Simulation summary

Crystal & Space group & System & Functional & Remark & ²⁹Si a$_{iso}$ [MHz] & Anisotropic HF interaction constant b for ²⁹Si (defined by A∥ = a + 2b) [MHz] \\
\hline
diamond cubic Si & Fd-3m & Cd on Si's site, charge 0, spin 1, about C3v symmetry, nucleus: Si with 4 Si at 2.36 Å, 5.84 Å from the atom with the most spin, mean of 6 alike & DD-PBE0 on HSE06 geometries & the ground state is unsure; the isotropic part lacks core polarization & -2.81 & -1.16 \\